When Al(C2H5)F2 adsorbed on Al-terminated Ni2Al3(10-11) is calculated with optB88-vdW//rev-vdW-DF2 (remark: the same calculation in rev-vdW-DF2 missed its lab check on binding energies), the adsorption Gibbs free energy ΔG_ads(T, p) at T = 200 °C and p = 10 Pa, harmonic approximation is -1.11 eV, the adsorption Gibbs free energy ΔG_ads(T, p) at T = 300 °C and p = 10 Pa, harmonic approximation is -0.83 eV and the adsorption Gibbs free energy ΔG_ads(T, p) at T = 400 °C and p = 10 Pa, harmonic approximation is -0.56 eV.

We ran r2SCAN+rVV10//rev-vdW-DF2 on Rh(CH2CHCHCH2)Cp adsorbed on Rh(100) (remark: the same calculation in rev-vdW-DF2 missed its lab check on binding energies; an adsorbate's ring lies on the surface, and has nearly left its metal) and found that its adsorption Gibbs free energy ΔG_ads(T, p) at T = 200 °C and p = 10 Pa, harmonic approximation is -3.37 eV, its adsorption Gibbs free energy ΔG_ads(T, p) at T = 300 °C and p = 10 Pa, harmonic approximation is -3.08 eV and its adsorption Gibbs free energy ΔG_ads(T, p) at T = 400 °C and p = 10 Pa, harmonic approximation is -2.80 eV.

We ran r2SCAN+rVV10//rev-vdW-DF2 on adsorbed PH3 on θ-CuAl2(101) with mixed Al/Cu termination (remark: the same calculation in rev-vdW-DF2 missed its lab check on binding energies) and found that its adsorption Gibbs free energy ΔG_ads(T, p) at T = 200 °C and p = 10 Pa, harmonic approximation is 0.36 eV, its adsorption Gibbs free energy ΔG_ads(T, p) at T = 300 °C and p = 10 Pa, harmonic approximation is 0.59 eV and its adsorption Gibbs free energy ΔG_ads(T, p) at T = 400 °C and p = 10 Pa, harmonic approximation is 0.81 eV.

We ran optB88-vdW//rev-vdW-DF2 on Sc(Me-amd)3 adsorbed on Sc/Si-terminated ScSi(010) (axes c < a < b) (Me-amd: N,N'-dimethylacetamidinate) (remark: the same calculation in rev-vdW-DF2 missed its lab check on binding energies) and found that its adsorption Gibbs free energy ΔG_ads(T, p) at T = 200 °C and p = 10 Pa, harmonic approximation is -2.40 eV, its adsorption Gibbs free energy ΔG_ads(T, p) at T = 300 °C and p = 10 Pa, harmonic approximation is -2.01 eV and its adsorption Gibbs free energy ΔG_ads(T, p) at T = 400 °C and p = 10 Pa, harmonic approximation is -1.63 eV.

When atomic F adsorbed on Co/Si-terminated CoSi2(110) is calculated with RPBE//rev-vdW-DF2 (remark: the same calculation in rev-vdW-DF2 missed its lab check on binding energies), the adsorption Gibbs free energy ΔG_ads(T, p) at T = 200 °C and p = 10 Pa, harmonic approximation is -3.60 eV, the adsorption Gibbs free energy ΔG_ads(T, p) at T = 300 °C and p = 10 Pa, harmonic approximation is -3.39 eV and the adsorption Gibbs free energy ΔG_ads(T, p) at T = 400 °C and p = 10 Pa, harmonic approximation is -3.18 eV.

We ran r2SCAN+rVV10//rev-vdW-DF2 on Al(C2H5)2I on the Al/Sc-terminated (111) surface of Al3Sc (remark: the same calculation in rev-vdW-DF2 missed its lab check on binding energies; an adsorbate has partly split; some starts fell apart, so it may be short-lived) and found that its adsorption Gibbs free energy ΔG_ads(T, p) at T = 400 °C and p = 10 Pa, harmonic approximation is -0.15 eV.

When SiCl3N(C(CH3)(NCH(CH3)2))(CH(CH3)2) adsorbed on Ni/Si-terminated NiSi(010) (axes b < a < c) is calculated with rev-vdW-DF2 (remark: this method missed its lab check on binding energies; a lower, chelated state may have been missed), the adsorption Gibbs free energy ΔG_ads(T, p) at T = 200 °C and p = 10 Pa, harmonic approximation is 0.23 eV, the adsorption Gibbs free energy ΔG_ads(T, p) at T = 300 °C and p = 10 Pa, harmonic approximation is 0.56 eV and the adsorption Gibbs free energy ΔG_ads(T, p) at T = 400 °C and p = 10 Pa, harmonic approximation is 0.88 eV.

We ran r2SCAN+rVV10//rev-vdW-DF2 on IrF3 on Ir(100) (remark: the same calculation in rev-vdW-DF2 missed its lab check on binding energies) and found that its adsorption Gibbs free energy ΔG_ads(T, p) at T = 200 °C and p = 10 Pa, harmonic approximation is -3.36 eV, its adsorption Gibbs free energy ΔG_ads(T, p) at T = 300 °C and p = 10 Pa, harmonic approximation is -3.07 eV and its adsorption Gibbs free energy ΔG_ads(T, p) at T = 400 °C and p = 10 Pa, harmonic approximation is -2.79 eV.

When Al(CH3CH(CH2)CH3)F2(ads) on NiAl(100) with outermost Al layer is calculated with RPBE//rev-vdW-DF2 (remark: the same calculation in rev-vdW-DF2 missed its lab check on binding energies), the adsorption Gibbs free energy ΔG_ads(T, p) at T = 200 °C and p = 10 Pa, harmonic approximation is -0.35 eV, the adsorption Gibbs free energy ΔG_ads(T, p) at T = 300 °C and p = 10 Pa, harmonic approximation is -0.07 eV and the adsorption Gibbs free energy ΔG_ads(T, p) at T = 400 °C and p = 10 Pa, harmonic approximation is 0.21 eV.

We ran rev-vdW-DF2 on AlBr2Cl on the Al-terminated (110) surface of D0₂₃ ZrAl3 (remark: this method missed its lab check on binding energies) and found that its adsorption Gibbs free energy ΔG_ads(T, p) at T = 200 °C and p = 10 Pa, harmonic approximation is -0.99 eV, its adsorption Gibbs free energy ΔG_ads(T, p) at T = 300 °C and p = 10 Pa, harmonic approximation is -0.73 eV and its adsorption Gibbs free energy ΔG_ads(T, p) at T = 400 °C and p = 10 Pa, harmonic approximation is -0.47 eV.

When Ti(N(CH3)2)3Cp adsorbed on N/Ti-terminated TiN(100) is calculated with optB88-vdW//rev-vdW-DF2 (remark: the same calculation in rev-vdW-DF2 missed its lab check on binding energies), the adsorption Gibbs free energy ΔG_ads(T, p) at T = 300 °C and p = 10 Pa, harmonic approximation is 0.79 eV and the adsorption Gibbs free energy ΔG_ads(T, p) at T = 400 °C and p = 10 Pa, harmonic approximation is 1.15 eV.